Pd7Pt3Fe2 (space group C2/m) | r²SCAN | computed energy band gap 0.00 eV
mercurous fluoride (HgF) (space group I4/mmm), pressurized to 1.5 GPa | RS-DDH | computed energy band gap 2.61 eV
SnHgS2 (space group Amm2) | HSE | computed energy band gap 0.00 eV
MgGaF5 (space group C2/c) | GGA-PBEsol | computed energy band gap 5.24 eV
GaIn3As2Sb2 (space group P3m1) | rev-vdW-DF2 | computed energy band gap 0.00 eV
Ti3Co4Ag (space group R-3m) | rMS-RPBEl | computed energy band gap 0.00 eV
NbHfO4 (space group P-42_1m) | HSEsol | computed energy band gap 0.00 eV
Ni2Ti (space group Fd-3m) | BLYP | computed energy band gap 0.00 eV
C2H12Al2N2 (space group P2_1/c) | r2SCAN+D3(BJ) | computed energy band gap 4.93 eV
Pt2NbSe3Te3 (space group P3m1) | PBEsol+DMFT | computed energy band gap 0.00 eV
VZr3O (space group Cmcm), ferromagnetic (001) planes stacked antiferromagnetically | GGA-PBEsol | computed energy band gap 0.00 eV
Te2Se (space group R3m), +1.2% (0001) biaxial strain | r²SCAN | computed energy band gap 0.51 eV
Pb2Ge4SeTe5 (space group C2/m) | HSE | computed energy band gap 0.56 eV
V2FeBaAgNaO8 (space group P3m1), under biaxial strain of +2% in the (0001) plane, other dimensions fixed | HSE (remark: doubtful: a missing or small moment may come from starting with too little spin, or none) | computed energy band gap 2.99 eV
Al2CoSO8 (space group Cmmm) | PBEsol+DMFT | computed energy band gap 0.67 eV
Zn7V (space group Fm-3m) | r²SCAN | computed energy band gap 0.00 eV
BaCa5ZrO8 (space group Immm), on the lattice of BaSr5ZrO8 | r²SCAN | computed energy band gap 3.76 eV
cesium diuranate (Cs2U2O7) (space group C2/m), +0.75% (001) biaxial strain | B3PW91 | computed energy band gap 3.75 eV
ZnRuCa2O6 (space group I4/m) | HSE (remark: doubtful) | computed energy band gap 0.86 eV
Ir2CoLa6Ba3 (space group P-31m) | HSE | computed energy band gap 0.00 eV
CuLu2O4 (space group I4/mmm), constrained to the La2CuO4 lattice | GGA-PBEsol | computed energy band gap 0.00 eV
SnV6Sb (space group Pm-3) | HSE | computed energy band gap 0.00 eV
ordered ZnSe0.125Te0.875 (space group Pmm2), under +3.6% shear between [100] and [001] | optB88-vdW+U | computed energy band gap 0.95 eV
TiTaAl (space group P63/mmc) | r²SCAN | computed energy band gap 0.00 eV
LiRbSe (space group P4/nmm), +2.4% axial strain in the [100] direction | GGA-PBEsol | computed energy band gap 2.34 eV
Sr2Pd3ZnGa4 (space group P-4m2), on the lattice of Sr2Au3ZnGa4 | HSE | computed energy band gap 0.00 eV
Cu5NiRh4 (space group P3m1), -1% (0001) biaxial strain | HSE | computed energy band gap 0.00 eV
RhIrSrO6 (space group P312) | GGA-PBEsol | computed energy band gap 0.00 eV
C6H6O4 (space group P2_1), pressurized to 1 GPa | r2SCANh | computed energy band gap 4.33 eV
C6H28N6S6Pb2 (space group P-1) | HSE | computed energy band gap 2.81 eV
Ba2Cu2NiO2Se2 (space group I4/mmm) | GGA-PBEsol | computed energy band gap 0.00 eV
Cu2Sc2GeSiSb2 (space group P-4m2) | r²SCAN | computed energy band gap 0.00 eV